Simulation summary

Within r²SCAN, BaSn₂Ge (space group Cmcm) is found to have a density of 6.17 g/cm³, an energy above competing phases of 93 meV/atom, a cohesive energy of 3.54 eV/atom and a states at Fermi level of 0.37 per eV per atom. Within r²SCAN, CaRh (space group Pm-3m) is found to have a density of 6.10 g/cm³, an energy above competing phases of 130 meV/atom, a cohesive energy of 4.02 eV/atom and a states at Fermi level of 0.53 per eV per atom. Within GGA-PBEsol, Cu₃Tl₂In₂Ga₈ (space group I4/mmm) is found to have a density of 7.93 g/cm³ and a states at Fermi level of 0.34 per eV per atom. Measurements on Mg2Ga (P-62c) find a density of 3.25 g/cm³ (single crystal, X-ray density). Mg₂Ga (space group Pnma) was studied in r²SCAN, where its density equals 3.31 g/cm³, its energy above competing phases equals 17 meV/atom, its cohesive energy equals 2.22 eV/atom and its states at Fermi level equals 0.30 per eV per atom. As measured, Li2CdSiS4 (Pmn21) has a density of 2.88 g/cm³ (orthorhombic, X-ray density). wurtz-stannite Li₂CdSiS₄ was studied in r²SCAN, where its density equals 2.84 g/cm³, its energy above competing phases equals -31 meV/atom and its cohesive energy equals 3.73 eV/atom. La2CCl2 (space group R-3m) was studied in r2SCAN+D4, where its density equals 4.53 g/cm³. Within r²SCAN, RbLiCrO₄ (space group P31c) is found to have a density of 3.02 g/cm³, an energy above competing phases of -11 meV/atom and a cohesive energy of 4.61 eV/atom. Within r²SCAN, Rh₂IrH (space group P3̄m1) is found to have a density of 15.09 g/cm³, an energy above competing phases of 65 meV/atom, a cohesive energy of 5.05 eV/atom and a states at Fermi level of 0.99 per eV per atom. Within r²SCAN, Rh₃Bi₂Se₂ (space group C2/m) is found to have a density of 9.89 g/cm³, an energy above competing phases of 41 meV/atom, a cohesive energy of 4.07 eV/atom and a states at Fermi level of 0.41 per eV per atom. Within rev-vdW-DF2, ordered In₀.₅Al₀.₅Te (space group I4/mcm) is found to have a density of 5.43 g/cm³ and an energy above competing phases of -43 meV/atom. MgSnP₂ (space group I4̄2d) was studied in r²SCAN, where its density equals 3.40 g/cm³, its energy above competing phases equals -10 meV/atom and its cohesive energy equals 3.35 eV/atom. CaNiGa₂ (space group Cmcm) was studied in r²SCAN, where its density equals 5.30 g/cm³, its energy above competing phases equals 32 meV/atom, its cohesive energy equals 3.61 eV/atom and its states at Fermi level equals 0.48 per eV per atom. In the lab, Nd2Ti2O7 (P21/m) shows a density of 5850 kg/m³. Within r²SCAN, Nd₂Ti₂O₇ (space group P2₁/c) is found to have a density of 6.05 g/cm³ and an energy above competing phases of 13 meV/atom. BaGe₃ (space group Pm3̄m) was studied in GGA-PBEsol, where its density equals 6.29 g/cm³ and its states at Fermi level equals 0.21 per eV per atom. antiperovskite La3InO (space group Pm-3m) was studied in r²SCAN, where its density equals 6.91 g/cm³, its energy above competing phases equals -67 meV/atom, its cohesive energy equals 5.00 eV/atom and its states at Fermi level equals 0.53 per eV per atom. Within optB86b-vdW, Ta₂Te (space group P4/nmm) is found to have a density of 12.58 g/cm³, an energy above competing phases of -5 meV/atom and a states at Fermi level of 0.81 per eV per atom. beta-Na₃SbS₄ was studied in r²SCAN, where its density equals 2.87 g/cm³, its energy above competing phases equals 5 meV/atom and its cohesive energy equals 3.13 eV/atom. Measurements on AgScSe2 (orthorhombic, AgErSe2 type, P212121) find a density of 5.33 g/cm³ (X-ray density). Within r2SCAN+rVV10, AgScSe2 (space group P-3m1) is found to have a density of 6.02 g/cm³, an energy above competing phases of -4 meV/atom and a cohesive energy of 4.48 eV/atom. Within r²SCAN, BaPdSi (space group P2₁3) is found to have a density of 6.00 g/cm³, an energy above competing phases of -111 meV/atom, a cohesive energy of 4.41 eV/atom and a states at Fermi level of 0.22 per eV per atom. Ba₃RuN₃ (space group P6₃/m) was studied in r2SCAN+rVV10, where its density equals 5.78 g/cm³, its energy above competing phases equals -111 meV/atom, its cohesive energy equals 4.69 eV/atom and its states at Fermi level equals 0.14 per eV per atom. Within r²SCAN, V2ZnB2 (space group Cmmm) is found to have a density of 6.28 g/cm³, a cohesive energy of 5.19 eV/atom and a states at Fermi level of 0.556 per eV per atom. LaRuN (space group P4₂/mmc) was studied in r²SCAN, where its density equals 7.78 g/cm³ and its energy above competing phases equals 175 meV/atom. Within r²SCAN, NaPbF3 (space group R3c) is found to have a density of 6.04 g/cm³, an energy above competing phases of 19 meV/atom and a cohesive energy of 4.00 eV/atom. ZnSb₂O₃Cl₂ (space group Pnma) was studied in optB86b-vdW, where its density equals 4.63 g/cm³. Within r²SCAN, ordered Sr₀.₅Ca₀.₅Tl₇ (space group P6̄m2) is found to have a density of 10.39 g/cm³, an energy above competing phases of 18 meV/atom, a cohesive energy of 2.20 eV/atom and a states at Fermi level of 0.53 per eV per atom. Measurements on TeI (C2/m) find a density of 5.56 g/cm³ (β, single crystal, X-ray density, X-ray diffraction). beta-TeI was studied in r2SCAN+rVV10, where its density equals 5.46 g/cm³, its energy above competing phases equals -1 meV/atom and its cohesive energy equals 2.07 eV/atom. Within GGA-PBEsol, CaCuSb₂ (space group P4/nmm) is found to have a density of 6.30 g/cm³ and a states at Fermi level of 0.38 per eV per atom. Within r²SCAN, Tl₃BiAs₂ (space group R3m) is found to have a density of 9.33 g/cm³, an energy above competing phases of 56 meV/atom, a cohesive energy of 2.35 eV/atom and a states at Fermi level of 0.41 per eV per atom. Within GGA-PBE, SrSn₂Bi (space group P4/mmm) is found to have a density of 7.27 g/cm³, an energy above competing phases of 28 meV/atom, a cohesive energy of 3.02 eV/atom and a states at Fermi level of 0.73 per eV per atom. In the lab, BaCO3 (orthorhombic, Pnma) shows a density of 4.27 g/cm³ (given as specific gravity). BaCO3 (space group P63mc) was studied in r²SCAN, where its density equals 4.33 g/cm³, its energy above competing phases equals 17 meV/atom and its cohesive energy equals 6.07 eV/atom. Within r²SCAN, Nb₂V₃Ga (space group Cm) is found to have a density of 7.46 g/cm³, an energy above competing phases of 21 meV/atom, a cohesive energy of 5.14 eV/atom and a states at Fermi level of 0.86 per eV per atom. Within r²SCAN, LuNiZn₄ (space group P6̄m2) is found to have a density of 8.96 g/cm³, an energy above competing phases of -5 meV/atom, a cohesive energy of 2.83 eV/atom and a states at Fermi level of 0.45 per eV per atom.